α-cristobalite SiO2(101) with 4.9 single silanols per nm², reaction O-AlCl2* + N2H4 → O-AlCl(NHNH2)* + HCl (co-reactant's ligand exchange; following O-H* + AlCl3 → O-AlCl2* + HCl; the grafted Al is bonded to one O and one OH of the surface), 1.63 nm² cell / HSE06-D3(BJ)//r2SCAN+rVV10 with a ωB97M-V cluster correction (remark: r2SCAN+rVV10 missed its lab check on barriers; the products lie above the transition state; the saddle covers only part of the step) / intrinsic activation energy (adsorbed state to transition state) 1.50 eV / saddle-point energy relative to the reactant asymptote 0.30 eV / overall kinetic barrier (largest E_later − E_earlier over all pairs of states, counting desorption) 1.85 eV